DFT results

The Ba$_\text{Hf}$–Cu$_\text{i}$ pair in baddeleyite-type HfO$_2$ (charge 0, spin 1/2, about C1 symmetry, nucleus: Cu with 4 O at 1.90 to 1.93 Å and 2 Hf at 2.55 to 2.56 Å, part of the defect and with the most spin) was studied in HSE (remark: transition-metal guests' couplings missed their lab check; much of the isotropic part may be the PAW potential's error; the orbital term is left out, and may be large), where its Fermi contact contribution to the ⁶³Cu hyperfine coupling equals -380 MHz.
Cu on Hf's site in HfSiO4 (space group I41/amd) (charge -1, spin 1, about C2v symmetry, nucleus: Cu with 6 O at 1.99 to 2.18 Å, part of the defect and with the most spin) was studied in DD-PBE0 on HSE06 geometries (remark: transition-metal guests' couplings missed their lab check; much of the isotropic part may be the PAW potential's error; the orbital term is left out, and may be large), where its Fermi contact contribution to the ⁶³Cu hyperfine coupling equals -265 MHz.
Within DD-PBE0 on HSE06 geometries, La on Al's site next to interstitial Cu in alpha-Al2O3 (space group R-3c) (charge 0, spin 1/2, about C1 symmetry, nucleus: Cu with 3 O at 1.95 to 2.00 Å and 1 Al at 2.17 Å, part of the defect and with the most spin) (remark: transition-metal guests' couplings missed their lab check; this charge is never the stable one) is found to have a Fermi contact contribution to the ⁶³Cu hyperfine coupling of 2913 MHz and a dipolar ⁶³Cu hyperfine coupling A$_{dip}$ (A∥ = A$_{iso}$ + 2A_dip) of 62.6 MHz.